When Lu3Ru2Hg in P4/mmm, tetragonal is calculated with DFT (r2SCAN), the volume per atom is 20.0 Å3/atom.
We ran r2SCAN+rVV10 on BaAg2SiTe2S2 in C2, monoclinic and found that its hole effective mass at 12° from the normal to the ab plane is 0.28 m_e, its hole mass 12° off the a-axis is 0.69 m_e and its m*_h,b is 0.80 m_e.
We ran DFT (r2SCAN) on Ag4Au4Ge in I4/mmm and found that its PDOS(E_F) of silver 4d orbitals per eV per atom of Ag is 0.049, its PDOS(E_F) of gold 5d orbitals per eV per atom of Au is 0.077, its PDOS(E_F) of germanium 4s orbitals per eV per atom of Ge is 0.080 and its PDOS(E_F) of germanium 4p orbitals per eV per atom of Ge is 0.57.
When NiRuIrPt in P4mm, tetragonal is calculated with DFT (r2SCAN), the C11 is 566 GPa, the C12 is 133 GPa, the C13 is 197 GPa, the C33 is 401 GPa, the C44 is 172 GPa and the C66 is 140 GPa.
We ran DFT (r2SCAN) on NbPdAs2 in Pnma, orthorhombic and found that its niobium electric field gradient (V_zz) is -2.74 ×10²¹ V/m², its quadrupole asymmetry parameter for niobium is 0.36, its magnitude of e²qQ/h at the Nb site is 21.2 MHz and its Nb NQR frequency ν_NQR (highest line) is 3.49 MHz.
We ran r2SCAN+rVV10 on C7H12AgBrN2O7S in P-1, triclinic and found that its 2p-projected electron count per N site in the occupied bands is 4.3, its normalized first moment of the occupied N 2p projected density of states about the VBM is -6.90 eV, its 1s-projected electron count per H site in the occupied bands is 0.5, its normalized first moment of the occupied H 1s projected density of states about the VBM is -7.53 eV, its 3p-projected electron count per S site in the occupied bands is 1.4 and its normalized first moment of the occupied S 3p projected density of states about the VBM is -7.31 eV.
We ran DFT (r2SCAN) on V4Ru3Pt2 in C2/m and found that its mean atoms-in-molecules (AIM) charge on V is 1.11 e, its mean atoms-in-molecules (AIM) charge on Ru is -0.64 e and its mean atoms-in-molecules (AIM) charge on Pt is -1.26 e.
We ran DFT (r2SCAN) on MnPd6In in P4/mmm, tetragonal and found that its net spin moment is 0.58 μB per atom.
When VPd4Pt4 in I4/mmm, tetragonal is calculated with DFT (r2SCAN), the PDOS(E_F) of vanadium 3d orbitals per eV per atom of V is 0.96, the PDOS(E_F) of palladium 4d orbitals per eV per atom of Pd is 1.05 and the PDOS(E_F) of platinum 5d orbitals per eV per atom of Pt is 1.16.
When double perovskite Sr2CuOsO6 is calculated with DFT (r2SCAN), the bulk modulus is 138 GPa.
When C4H10ClNO2 in P21/c is calculated with r2SCAN+rVV10, the 2p-projected electron count per C site in the occupied bands is 2.7, the normalized first moment of the occupied C 2p projected density of states about the VBM is -4.79 eV, the 1s-projected electron count per H site in the occupied bands is 0.6, the normalized first moment of the occupied H 1s projected density of states about the VBM is -5.08 eV, the 2p-projected electron count per O site in the occupied bands is 4.5 and the normalized first moment of the occupied O 2p projected density of states about the VBM is -3.64 eV.
When 2H-strontium cobaltate is calculated with r2SCAN+U, the energy separation between the spin-up and spin-down valence band maxima is 0.33 eV and the energy of the other spin channel's band edge above the conduction band minimum is 0.31 eV.